Simulation summary

Crystal & Symmetry & Theory & Remark & Energy of mixing from Te2As2S and Te2P2S in the R-3m structure [meV/atom] \\
\hline
Te4AsP3S2 & Cm & rVV10 & doubtful & -24.24 \\